Computed values

Within DFT-PBE, NaAuCl$_{2}$ (P4/mmm) is found to have a density of states within about 0.2 eV of the Fermi level of 0.131 states/eV per atom.

Within DFT-PBE, Pt$_{5}$PdGe$_{2}$Si (Pm) is found to have a density of states within about 0.2 eV of the Fermi level of 0.233 states/eV per atom.

Within DFT-PBE, MnFeB$_{2}$ (P2$_{1}$/m) (+0.5% (001) biaxial strain) is found to have a density of states within about 0.2 eV of the Fermi level of 0.459 states/eV per atom, a spin polarisation near the Fermi level of -56.04 % and a largest spin moment on one atom of 1.823 μB.

KNi$_{2}$Se$_{2}$ (I4/mmm) was studied in DFT-PBE, where its density of states within about 0.2 eV of the Fermi level equals 1.210 states/eV per atom.

GaAl (C2/m) (+1% (001) biaxial strain) was studied in DFT (LDA) (remark: doubtful: the k-mesh, or the interpolation on it, may be too coarse), where its density of states within about 0.2 eV of the Fermi level equals 0.376 states/eV per atom.

osbornite (TiN) was studied in DFT-PBEsol, where its density of states within about 0.2 eV of the Fermi level equals 0.403 states/eV per atom, its mean Fermi velocity equals 7.327 10⁵ m/s, its shear modulus (Hill average) equals 199.4 GPa, its Young's modulus (Hill average) equals 489.9 GPa, its elastic constant C11 equals 640.1 GPa and its elastic constant C12 equals 131.0 GPa. Experiment gives it a shear modulus of 210 GPa (polycrystal, 298 K), a Young's modulus of 350 GPa, a C11 of 625 GPa (cubic) and a C12 of 165 GPa (cubic).

Within DFT-PBEsol, TiNbCN (R3m) is found to have a density of states within about 0.2 eV of the Fermi level of 0.340 states/eV per atom and a mean Fermi velocity of 6.425 10⁵ m/s.

Within WC, B11 TiCu (-0.75% strain applied along the [110] axis) is found to have a density of states within about 0.2 eV of the Fermi level of 0.620 states/eV per atom and a mean Fermi velocity of 3.856 10⁵ m/s.